Calculated properties

L12 Pd3Cu (111) surface, slab thickness = 11.0 Å / r²SCAN / surface energy: 1.53 J/m²
rhombohedral thallium trichlorostannate (TlSnCl3) (space group R3c), chlorine-site sulfur (S_Cl), 1 out of 18 / AM05 / computed widest gap near the Fermi level: 1.214 eV / computed gap between filled and empty levels: 0.000 eV
cubic Y6Al2O (space group Fm-3m) / LDA / density of states within about 0.2 eV of the Fermi level: 0.806 states/eV per atom
IrNiO4, (001) slab, thickness: approx. 10 Å, indexing: ordered cell, substitution: S for outermost O / r²SCAN (remark: doubtful: the cells may be in different spin or electronic states, so their differences needn't come from the stated change) / work function: 5.61 eV
tetragonal Ni4InSn6 (space group I-42m) / PBEsol / lowest optical phonon at the zone centre (negative if imaginary): 18.43 cm⁻¹
trigonal Zr3RuRh2 (10-10) surface (space group P-3m1), slab thickness = 11.9 Å / r²SCAN / work function: 3.69 eV
monoclinic Zr3Pd4Ge2Si2 (space group C2/m), silicon-site gallium (Ga_Si), 1 out of 6 / PBEsol / density of states within about 0.4 eV of the Fermi level: 0.390 states/eV per atom
Y5AuCu4 (space group P4/mmm), (101) surface, 10.2 Å film / HSEsol (remark: doubtful: it includes the strain energy of another functional's geometry) / surface energy: 1.43 J/m²